DFT results

HSE06-D3(BJ)//r2SCAN+rVV10 run on amorphous SiO2 with 4.1 OH per nm², reaction Mo(CO)6 → Mo(CO)5* + CO at a full inhibitor layer of butanoic acid (bound by nPrCOOH + OH* → C4H7O2* + H2O; 3.4 per nm²), less one molecule per cell,, 1.45 nm² cell (remark: not checked against measurements; one patch of a glass that a learned potential made; the slab has a lower form) finished: transition-state energy relative to the separated reactants = 0.59 eV, activation barrier from the adsorbed state = 1.35 eV, shift of the transition-state energy by the inhibitor, inhibited less uninhibited surface, each at its best site = 0.34 eV, reaction energy from the separated reactants to the adsorbed products = -0.07 eV, E(separated products) − E(separated reactants) = 0.07 eV